First-principles data

ordered AlP0.5As0.5 (R3m), uniaxial strain ε = +1% along [0001] | HSE06@PBE | calculated bandgap energy: 2.0 eV